{"compound": "double perovskite Ba2ScNbO6", "space_group": "Fm-3m", "system": "at 16 GPa", "method": "PBE0", "computed bandgap [eV]": 5.1}
{"compound": "NbO₆ScSr₂", "space_group": "C2/m", "method": "HSE06", "computed bandgap [eV]": 4.6}